[r2SCAN meta-GGA] Ga2AgMgCa in #119: main component Vzz of the EFG tensor at Ca = 1.38 ×10²¹ V/m², quadrupole asymmetry parameter for calcium = 0.00, unsigned quadrupole coupling constant (QCC) of Ca = 1.36 MHz, highest nuclear quadrupole resonance frequency of calcium = 0.291 MHz, main component Vzz of the EFG tensor at Mg = -0.62 ×10²¹ V/m², quadrupole asymmetry parameter for magnesium = 0.00